| Crystal | Symmetry | Theory | Result |
|---|---|---|---|
| triclinic Ca2CrF8 | #2 | r²SCAN+U | Bader volume averaged over Ca sites 11.4 Å^3; Bader volume averaged over Cr sites 6.3 Å^3; Bader volume averaged over F sites 14.2 Å^3 |
| tetragonal CuGeP2 | #122 | r2SCAN | Bader volume averaged over Cu sites 14.0 Å^3; Bader volume averaged over Ge sites 16.6 Å^3; Bader volume averaged over P sites 21.9 Å^3 |
| orthorhombic La3Zn9Al2 | #71 | r2SCAN | Bader volume averaged over La sites 22.5 Å^3; Bader volume averaged over Zn sites 19.2 Å^3; Bader volume averaged over Al sites 16.6 Å^3 |
| monoclinic C4HN7O3 | #14 | r²SCAN+rVV10 | Bader volume averaged over C sites 7.8 Å^3; Bader volume averaged over H sites 1.6 Å^3; Bader volume averaged over O sites 14.8 Å^3; Bader volume averaged over N sites 14.1 Å^3 |